Compound	Case	Method	Remark	Effective long-range hopping barrier with the deepest site as energy zero, charge +1 [eV]
interstitial H in amorphous In2O3 (in cells of 150 atoms)	independent structural model 6 with 150 atoms	HSE06	a learned potential made the glass; the activation energy is too high, to judge by measurements on In-Ga-Zn oxides	1.52